PBEsol on r2SCAN geometries run on aminated monoclinic HfO2(001), with 3.8 bridging NH2 and 3.8 bridging OH per nm², then modified (added HCl: 0.9 per nm²), recoil ejection of Cl from the surface, Cl atom 0.25 Å below the topmost atom, with 1 Cl-Hf bond to the surface, recoil along the outward surface normal, 1.06 nm² cell, 0 K (remark: not checked against measurements) finished: unrelaxed removal energy of neutral Cl (all atoms fixed) = 5.64 eV
PBEsol on r2SCAN geometries run on one-layer MoS₂ with 2.9 S atoms per nm² replaced by Cl, recoil ejection of MoCl2 from the surface, MoCl₂ kicked as a unit along the outward surface normal, shared ligands included, bound by 4 Mo-S and 4 Cl-Mo bonds, Mo 1.90 Å below the topmost atom, 1.40 nm² supercell, T = 0 K (remark: not checked against measurements) finished: frozen-fragment dissociation energy for loss of neutral MoCl₂ = 11.46 eV
HSE06 on r2SCAN geometries run on Ge(100)-(2×1) with one OH–H pair on every dimer, OH all on the same side of the row, recoil ejection of H from the surface, outermost H coordinated to 1 O of the surface, kicked straight out along the normal, lateral cell area 1.28 nm², 0 K (remark: the same calculation in r2SCAN missed its lab check on differences between elements' cohesive energies) finished: unrelaxed removal energy of neutral H (all atoms fixed) = 4.91 eV
RPBE on r2SCAN geometries run on H-passivated Si(110) (initially one H per top-layer Si) with HCl added at a coverage of 0.8 nm⁻², recoil ejection of SiH2 from the surface, recoil group: whole SiH₂, direction: outward normal, Si-Si bonds to surface: 2, depth of group's Si below highest atom: 1.36 Å, cell: 1.25 nm², temperature: 0 K (remark: the same calculation in r2SCAN missed its lab check on differences between elements' cohesive energies) finished: frozen-fragment dissociation energy for loss of neutral SiH₂ = 4.63 eV
RPBE on r2SCAN geometries run on fluorinated m-ZrO₂(1̄11) (18.0 F/nm²), recoil ejection of O from the surface, kick 25° from the outward normal at a random open azimuth to the O atom with 3 O-Zr bonds to the surface, 1.89 Å below the highest atom, 1.33 nm² cell at 0 K (remark: not checked against measurements) finished: unrelaxed removal energy of neutral O (all atoms fixed) = 8.74 eV
RPBE on r2SCAN geometries run on initially clean Mo(110) with 3.6 N atoms added per nm², recoil ejection of N from the surface, N knocked outward at 0° to the surface normal, no atom higher, 3 N-Mo bonds to the substrate, 0.84 nm² supercell at 0 K (remark: the same calculation in r2SCAN missed its lab check on differences between elements' cohesive energies) finished: unrelaxed removal energy of neutral N (all atoms fixed) = 6.67 eV
r2SCAN+rVV10 on r2SCAN geometries run on initially clean Al(111) with 4.8 Cl atoms added per nm², recoil ejection of AlCl from the surface, kick along the outward normal to the group fragment of 1 Al and 1 Cl as a whole with ligands that it shared with its neighbours, which has 9 Al-Al and 1 Cl-Al bonds to the surface and whose Al lies 5.60 Å below the highest atom, 0.83 nm² cell at 0 K (remark: the same calculation in r2SCAN missed its lab check on differences between elements' cohesive energies) finished: frozen-atom removal energy (to take neutral fragment of 1 Al and 1 Cl far away with every atom frozen) = 5.35 eV
RPBE on r2SCAN geometries run on rearranged form of amorphous Al2O3 with F, recoil ejection of AlF from the surface, kick along the outward normal to the group AlF as a whole with ligands that it shared with its neighbours, which has 4 Al-O, 1 Al-F and 1 F-Al bonds to the surface and whose Al lies 2.99 Å below the highest atom, 1.11 nm² cell at 0 K (remark: not checked against measurements; a learned potential made the glass) finished: frozen-fragment dissociation energy for loss of neutral AlF = 11.12 eV
RPBE on r2SCAN geometries run on initially bare amorphous InGaZnO₄ surface modified by 6.0 added HCl per nm², recoil ejection of ZnCl from the surface, outward normal kick, whole ZnCl moiety, anchored by 1 Zn-O and 2 Zn-Cl bonds, Zn 1.76 Å below the highest atom, 1.16 nm² cell, 0 K (remark: not checked against measurements; a learned potential made the glass) finished: frozen-fragment dissociation energy for loss of neutral ZnCl = 4.70 eV
r²SCAN run on Ru(0001), with a quarter layer of O in hcp hollows (2×2), recoil ejection of Ru from the surface, Ru kicked along the outward surface normal, bonded by 9 Ru-Ru bonds, 1.23 Å beneath the topmost atom, 1.01 nm² supercell, T = 0 K (remark: this method missed its lab check on differences between elements' cohesive energies) finished: unrelaxed removal energy of neutral Ru (all atoms fixed) = 7.44 eV
PBEsol on r2SCAN geometries run on clean wurtzite ZnO(101̄0) surface, recoil ejection of Zn from the surface, kick 50° from the outward normal at a random open azimuth to the Zn atom with 3 Zn-O bonds to the surface, 0.34 Å below the highest atom, 1.34 nm² cell at 0 K (remark: not checked against measurements) finished: unrelaxed removal energy of neutral Zn (all atoms fixed) = 6.28 eV
RPBE on r2SCAN geometries run on Si₀.₅Ge₀.₅(100)-(2×1) with one H on each dimer atom, then O added at 13.1 per nm², recoil ejection of Si(OH)2 from the surface, COM kick to Si(OH)₂ along the outward normal, 2 Si-O bonds to slab, group's Si at depth 1.80 Å from topmost atom, A_cell = 1.22 nm², T = 0 K (remark: not checked against measurements) finished: frozen-fragment dissociation energy for loss of neutral Si(OH)₂ = 8.14 eV